Compound  System  Functional  Remark  Result
Ru(cyclo[C(CHCH3)CHCHCHCHCH])(chd)* → Ru(chd)* + cyclo[C(CHCH3)CHCHCHCHCH]* on Ru(0001)  chd: 1,3-cyclohexadiene  harmonic transition-state theory on RPBE//rev-vdW-DF2  close to its periodic image, so may depend on the cell's size; the barrier may be far too high, as the path may not begin at the reactant's lowest pose; no saddle, as the path falls straight to the products  log10 of the forward rate constant in s⁻¹ (200 °C) 11.9; log10 of the forward rate constant in s⁻¹ (300 °C) 12.1; log10 of the forward rate constant in s⁻¹ (400 °C) 12.3; log10 of the backward rate constant in s⁻¹ (300 °C, per site at unit coverages) 3.1
Mo(111) surface reaction step Al(CH3)2(s) + MoCl5(s) → Al(CH3)2Cl(s) + MoCl4(s), with (s) denoting an adsorbed surface species  -  harmonic transition-state theory on r2SCAN+rVV10//rev-vdW-DF2  the same calculation in rev-vdW-DF2 missed its lab check on barriers; a lower minimum lies just before the saddle; no saddle was found on the path; further bonds break past the saddle  log10 of the forward rate constant in s⁻¹ (200 °C, per site at unit coverages) 13.0; log10 of the forward rate constant in s⁻¹ (300 °C, per site at unit coverages) 13.1; log10 of the forward rate constant in s⁻¹ (400 °C, per site at unit coverages) 13.1